| crystal | case | functional | remark | C_Q (e²qQ/h) of ⁷¹Ga [MHz] |
|---|---|---|---|---|
| low-density amorphous structure of InGaZnO₄ at 5.53 grams per cubic centimetre | Ga atom (bonded to 4 O; 2.42 Å from the defect) at an O vacancy holding two H (charge +2; as one H on metal and a hydroxyl; the missing O was bonded to 2 In and 1 Zn; nearest metals In at 2.1 Å, In at 2.1 Å, Zn at 2.6 Å, Zn at 3.6 Å and Zn at 3.6 Å) | HSE06 on r2SCAN geometries | such values missed their lab check; a learned potential made the glass | -23.8 |
| Ga₂O₃ with an amorphous structure | Ga atom (bonded to 5 O; 2.43 Å from the defect) at interstitial H (charge +1; as a hydroxyl; nearest metals Ga at 2.3 Å, Ga at 2.4 Å, Ga at 2.5 Å, Ga at 2.7 Å and Ga at 3.1 Å) | HSE06 on r2SCAN geometries | such values missed their lab check; a learned potential made the glass | 22.0 |